First-principles data

| formula | symmetry | system | method | remark | result | lab value |
|---|---|---|---|---|---|---|
| AlGaBP3 | No. 20 | in the unit cell of GaAlBAs3 | WC | - | computed direct gap Eg,dir 1.308 eV | - |
| SnGe2Si3N8 | No. 5 | ε_biax = -1% in the (001) plane | DFT (PBEsol) | - | longest Sn–X distance (X = first-shell neighbor) 1.985 Å; lattice strain Δd/d0 of the (001) planes 0.635 % | - |
| In2ScYN4 | No. 25 | - | DFT (PBE) | doubtful | hole eff. mass (directional harmonic avg.) 0.694 m0 | - |
| AlScGa4N6 | No. 8 | - | PET-MAD-S 1.6 (machine-learned potential) | - | mean atomic volume 11.7 Å³ per atom | - |
| BaNbAsO6 | P312 | - | DFT (PBE) | - | lowest ω_opt(Γ) (< 0 if imaginary) 38.64 cm^-1; one-third of the trace of the high-frequency dielectric tensor 4.077; n_avg (long-wavelength limit, mean over directions) 2.019; birefringence (ne − no) -0.316 | - |
| Hf2LaKSe6 | No. 123 | - | DFT (PBE) | - | mean atomic volume 28.2 Å³ per atom | - |
| cadmium telluride | No. 180 | - | PBE0@PBE | - | computed bandgap 1.49 eV | CdTe (phase not stated): band gap 1.44 eV (300 K, direct; zincblende and wurtzite not distinguished) |
| Cd2STe | Cm | +3% biaxial strain in the (010) plane, other dimensions held | DFT (PBEsol) | - | energy relative to the unstrained structure 15.55 meV/atom; mean biaxial stress (tension positive) 2.900 GPa | - |
| Cu2GeP2Cl2 | No. 42 | - | DFT (PBE) | - | computed bandgap 0.00 eV | - |
| tantalum phosphide | No. 189 | - | DFT-LDA | - | formation energy per atom -0.39 eV/atom | - |
| AlSb2PTe5 | No. 164 | P-3m1 ordering, 33% unlike pairs | r2SCAN+rVV10 | - | computed bandgap 0.00 eV | - |
| WNbS4 | No. 187 | - | GFN1-xTB (tight binding) | - | mean atomic volume 16.8 Å³ per atom | - |